DFT results

## tetragonal Fe-Rh-Ga compound Fe3Rh12Ga in P4/mmm
r2SCAN results
mean Bader charge (Fe): 0.79 e
mean Bader charge (Rh): -0.25 e
mean Bader charge (Ga): 0.68 e

## monoclinic sodium indium uranium bromide (NaIn2UBr8) in P2/m
r2SCAN+rVV10 results
sizes of spin moments (with spin-orbit coupling, U): 2.22 μB

## MnSO3·3H2O in P21/c
r2SCAN+U+rVV10 results
energy above hull: 28 meV/atom
density: 2.51 g/cm³
measured: MnSO3(H2O)3 (gravegliaite, Pnma): density = 2.39 g/cm³ (single crystal, calculated from X-ray cell)

## Ag7Au3Al in P3m1
r2SCAN results
mean interband ε2 from 800 to 2500 nm: 50

## Ra3PaO6 in R-3
r2SCAN results
calculated band gap with spin-orbit coupling: 0.12 eV

## orthorhombic AgC3O4N in Pbca
r2SCAN shifted to the HSE06 gap results
refractive index at 589 nm (along a): 1.83
refractive index at 589 nm (along b): 2.49
refractive index at 589 nm (along c): 2.47

## Sc5Pt6In in Immm
r2SCAN results
electrons per atom (filled shells, In 5p): 2.4
band centre from the Fermi level (filled shells, In 5p): -3.68 eV

## orthorhombic CH6ClNO in Pbcm
r2SCAN+rVV10 shifted to the HSE06 gap results
refractive index at long wavelengths: 1.57
electronic permittivity: 2.48
refractive index at 589 nm: 1.59
birefringence at long wavelengths: 0.021
birefringence at 589 nm: 0.022
Abbe number: 59